Simulation summary

r²SCAN+rVV10 gives a Si atom (bonded to 2 F, and to O of the surface) of intact adsorbed SiF2 on amorphous HfO2 bearing 6.7 OH groups per square nanometer (coverage 0.84 per nm²) (remark: one small patch, and a learned potential made the glass) a shortest Si-F bond distance of 1.66 angstrom, a maximum bond distance r_max(Si–F) of 1.72 angstrom, a Si(adsorbate)-O(surface) bond distance of 1.79 angstrom and a height z (z = 0 at the top heavy atom of the adsorbate-free surface) of 1.6 angstrom.
r²SCAN+rVV10 predicts that a Si atom (bonded to 4 F, and to O of the surface) of intact adsorbed SiF4 on bare anatase TiO2(101) (coverage 0.86 per nm²) (remark: at best metastable, as a reacted form is lower) has a shortest Si-F bond distance of 1.57 angstrom, a maximum bond distance r_max(Si–F) of 1.72 angstrom, a Si(adsorbate)-O(surface) bond distance of 1.73 angstrom and a height z (z = 0 at the top heavy atom of the adsorbate-free surface) of 1.4 angstrom.